Calculated properties

crystal  space group  case  method  remark  surface energy [J/m2]
SrIr2Al9  I41/amd  (101) surface  r2SCAN  -  0.99
(11-1) Zr<sub>2</sub>Ti<sub>3</sub>Ge<sub>4</sub> surface  P2<sub>1</sub>/c  -  r2SCAN  -  1.94
LiH5C3O4  P21/c  (001) surface  r2SCAN+rVV10  -  0.10
Ba3Bi2O6  I4/mmm  (100) surface  r2SCAN  -  0.37
(0001) Ca<sub>8</sub>NiPt<sub>7</sub>F<sub>48</sub> surface  R-3  spin polarisation off  r2SCAN  may be polar  0.82
Ta4GeB  P4/nbm  (211) surface  r2SCAN  -  2.67
(111) antiperovskite Ti<sub>3</sub>InN surface  -  -  r2SCAN+rVV10  -  2.12
CaLaAuSi3  Fmmm  (012) surface  r2SCAN  -  0.97